Calculated properties

YNb3(PO4)6 in R3, No. 146 by r²SCAN shifted to the HSE06 gap => static refractive index n(0) 1.77, clamped-ion dielectric permittivity ε(∞) 3.12, n at 589 nm 1.81, static electronic birefringence 0.014, refractive-index anisotropy at 589 nm 0.016, Abbe coefficient 24
CsPaO3 in Pm-3m, No. 221 by r²SCAN + SOC => split-off energy Δso 1.43 eV, spin-splitting energy ΔE (VB) 0.00 meV, linear spin-splitting coefficient for holes 0.00 eV Å, spin splitting of the conduction band 0.00 meV, CB spin-splitting coefficient α 0.00 eV Å
HoAgSe2 in I4_1md, No. 109 by r2SCAN meta-GGA => V/N 24 Å³ per atom
ordered Na0.5Li0.5PuS2 in Cmcm, No. 63 by r2SCAN meta-GGA => electron effective mass mn* (density of states) 18 m₀, electron effective density of states (Nc) at room temperature 2e+21 cm^-3, splitting between the lowest CB and the next like-spin CB 0.00 eV, hole eff. mass 21 m₀, hole density-of-states effective mass 23 m₀, effective valence band density of states (300 K) 2.8e+21 cm^-3
Mn24Fe5 in Fmm2, No. 42 by r2SCAN meta-GGA => d(log moment)/d(log volume) 0.90, B 73.0 GPa
NiFe2(PO4)3 in R-3c, No. 167 by r²SCAN+U => saturation magnetic polarisation Js 0.62 T, P(EF) 45 %
ordered Ba0.5Sr0.5Se0.5S0.5 in R3m, No. 160 by r²SCAN+rVV10 => magnitude of CQ(S) 0.834 MHz, highest S NQR frequency 0.417 MHz
CuAl5Se8 in C2, No. 5 by r2SCAN meta-GGA => per-atom electron population of the occupied Cu(3d) states 9.8, band center ε_3d − E_VBM of occupied Cu states -1.09 eV, per-atom electron population of the occupied Al(3p) states 1.6, per-atom electron population of the occupied Se(4p) states 4.6, band center ε_4p − E_VBM of occupied Se states -3.31 eV